Task: estimate the r²SCAN ΔSCF on r²SCAN+rVV10 geometries result for a surface Hf atom (bonded to 4 O and 3 F; 2.7 Å below the adsorbate-free surface's top heavy atom) beside intact adsorbed SiMe3Cl on fluorinated monoclinic HfO2(-111) with a surface F density of 18.3 × 10¹⁴ cm⁻² (θ = 0.76 nm⁻²) (remark: its lab check passed, but had no case like this; the surface is metastable, as it has a lower form; a bond of the surface opens; less sure for a transition metal in a compound).
Answer: Hf 4f7/2 relative binding energy (substrate line set to zero) 0.75 eV, Hf 4f7/2 initial-state shift vs. the substrate line 0.58 eV and Hf 4f7/2 core-level shift from the substrate line (final-state part only) 0.17 eV